Simulation summary

compound	symmetry	method	result
HfOS	P3m1	r2SCAN+D4	theoretical band gap 2.45 eV
Ca2Ni3Al	R-3m	DFT-r2SCAN	volume 16.3 Å³/atom